SiO2 on Si(001), Si atom (bonded to 3 O at 1.60 to 1.61 Å and 1 Cl at 2.02 Å; bonded to the added Cl; 3.8 Å into the amorphous SiO2 from the interface) at an O dangling bond (backed by one Si) with Cl in place of the O (charge 0; 4.0 Å into the amorphous SiO2 from the interface) in a stack; HSE06 ΔSCF (remark: atoms' shifts narrowly missed their lab check; one small model of the interface; the frozen core made Si's shifts 12% too large in test molecules; includes this model's interface dipole); BE(Si 2p) − mean BE(Si 2p inside defect-free Si) 4.04 eV
SiO2 on 3C-SiC(001), Si atom (bonded to 2 O at 1.57 to 1.65 Å and 2 C at 1.87 Å; 0.8 Å into the 3C-SiC from the interface) in a stack; HSE06 ΔSCF (remark: atoms' shifts narrowly missed their lab check; one small model of the interface; the frozen core made Si's shifts 12% too large in test molecules); core-level Si 2p binding-energy shift (relative to the mean line inside the 3C-SiC) 0.92 eV